DFT results

Q: What does vdW-DF-C09 give for CdZn3Ca4Ba4 (space group Cm) (remark: doubtful: it includes the strain energy of another functional's geometry)?
A: The formation energy referenced to the Cmcm phases of BaCaZn and BaCaCd is 3.387 meV/atom.